First-principles data

cubic BAs (space group F-43m), (110) surface, 6.7 Å film
functional: HSE06@PBE
calculated E_gap: 1.2 eV
experimental value: BAs (cubic, F-43m): band gap = 2.1 eV (single crystal, (110) face, approximate, interior of cleaved surface, p-type, possible tip-induced band bending, scanning tunnelling spectroscopy)

CaPbMo2O8 (space group I-4), neutral point defect H_i, 24-atom cell, from the pure elements
functional: r2SCAN+rVV10
remark: doubtful: it includes the strain energy of another functional's geometry
formation energy E_f: 1.0 eV

HfTi2NbN4 (space group C2/m)
functional: DFT-PBEsol
formation energy per atom: -1.7 eV/atom

W3GeSi5 (space group Cm), point defect Ga_Si (site 1 of 5), 1 in 15
functional: PET-OMat-S (machine-learned potential)
substitution energy: 0.6 eV

K3ClI2 (space group P-3m1), point defect Te_I, 1 in 8
functional: DFT-r2SCAN
net spin magnetisation per cell: 1 Bohr magnetons

CoCu4 (space group C2/m)
functional: DFT (LDA)
remark: doubtful: it includes the strain energy of another functional's geometry
formation energy per atom: 0.1 eV/atom

chromium thiobromide (space group Pmmn), atomically thin sheet, 1 layer
functional: rVV10
cleavage energy: 0.3 J m-2

HfW3Al2C2 (space group P3m1), point defect Fe_Al (next to 6 Al and 6 W), 1 in 8
functional: DFT (LDA)
density of states N(E) averaged over approximately EF ± 0.4 eV: 0.455 states/eV per atom
DOS spin polarization near EF: -6.29 %
net spin magnetisation per cell: 2.477 Bohr magnetons
maximum atom-resolved spin moment: 2.280 Bohr magnetons

(001)-oriented pyrite iron diselenide surface, 11.4 Å film
functional: DFT-PBE
remark: doubtful: it includes the strain energy of another functional's geometry
surface energy γ: 1.1 J m-2

Cu2InGaO4 (space group P-3m1), (10-10) surface, 5.4 Å film
functional: DFT-PBEsol
EA: 4.6 eV

GaAl2N3 (space group P63mc), neutral point defect Vac_Al (site 2 of 2), 48-atom cell, from the pure elements
functional: DFT-PBE
formation energy E_f: 8.9 eV

zirconium(IV) oxide (space group P42/nmc), neutral point defect Vac_Zr, 24-atom cell, O-rich
functional: MACE-MPA-0+D3(BJ) (machine-learned potential)
formation energy E_f: 5.2 eV